| Compound | Symmetry | Theory | Remark | Formation energy [eV/atom] |
|---|---|---|---|---|
| FeGa | Cmcm | DFT-LDA | not the ground state; doubtful: it includes the strain energy of another functional's geometry | 0.01 |
| Na₂TeBr₃Cl₃ | Cm | r2SCAN+rVV10 | - | -1.25 |
| As₃BN₄ | P4̄3m | SevenNet-0 (machine-learned potential) | - | 0.36 |
| CdSiTeO₆ | P312 | BEEF-vdW | - | -1.62 |
| MgZnSn₂As₄ | I4̄ | WC | - | -0.21 |
| HfPd3Zn2 | P4/mmm | optB86b-vdW | doubtful: it includes the strain energy of another functional's geometry | -0.60 |
| BaBiAsO₆ | P312 | DFT-LDA | - | -1.84 |
| Zr₃NbCN₃ | Amm2 | rMS-RPBEl | doubtful: it includes the strain energy of another functional's geometry | -1.31 |
| BaPdZn₂ | R3̄m | MACE-MPA-0 (machine-learned potential) | - | -0.43 |
| Ta₃Pt₄Cu | Pmmm | SG4 | - | -0.50 |
| Hf₂TiAl | P4/mmm | r2SCAN meta-GGA | - | -0.24 |
| In₄Ga₂AlAsSb₆ | Cm | r2SCAN meta-GGA | - | -0.25 |